DFT results

Heusler ZrAu₂In [Fm3̄m, no. 225], Cu_{Au} center, 1 in 16 by DFT-HSE06 => ΔE_sub 0.53 eV